Er$_{2}$SbO$_{2}$ (I4/mmm)
functional: MS1
formation energy: -2.9 eV per atom

silver gallium selenide (P-4m2)
functional: LAK
remark: doubtful: it includes the strain energy of another functional's geometry
energy relative to the I-42d structure: 36.17 meV/atom

Ga$_{3}$AlN$_{2}$P$_{2}$ (Amm2)
functional: r²SCAN+rVV10+SOC
formation energy: -0.5 eV per atom

Ta$_{8}$AlGaGe$_{2}$ (P422)
functional: DFT (LDA)
remark: doubtful: it includes the strain energy of another functional's geometry
formation energy: -0.3 eV per atom

CdMg$_{2}$S$_{2}$Se (R3m), at 4 GPa
functional: HISS
calculated smallest direct gap: 3.188 eV

Rb2NbCl6 (Fm-3m)
functional: MACE-MPA-0 (machine-learned potential)
volume: 31 Å³ per atom

LaYPS (R3m)
functional: DFT (r2SCAN)
resistivity from phonons at 300 K (in the basal plane): 16.94 μΩ cm
resistivity from phonons at 300 K (along c): 16.46 μΩ cm
electron-phonon coupling constant λ: 0.268
electrons' mean free path at 300 K: 10.78 nm

V$_{2}$Sn (I4/mmm), (100) in-plane biaxial strain of -1%
functional: PET-OMat-S (machine-learned potential)
remark: without LO-TO splitting
highest zone-center phonon: 277 cm⁻¹